{"formula": "RbMn₄O₈ (rubidium manganese oxide)", "sg": "C2/m", "case": "(1 0 1̄) face", "xc": "the study of adsorption in BEEF-vdW (on RPBE's structures)", "BEEF-vdW error estimate for E_ads(H) [eV]": 0.18, "BEEF-vdW error estimate for E_ads(O) [eV]": 0.41, "BEEF-vdW error estimate for the adsorption energy of hydrogen relative to that of oxygen [eV]": 0.57}
{"formula": "Ti₆AlSb (titanium aluminum antimonide)", "sg": "Pm3̄", "case": "(2 0 1) face", "xc": "DFT (PBEsol)", "electron work function [eV]": 4.01}